First-principles data

According to MS2, the (11-20) face of W-Mo compound W6Mo (R-3, #148) (thickness t = 17.9 Å) has an electron work function of 4.51 eV.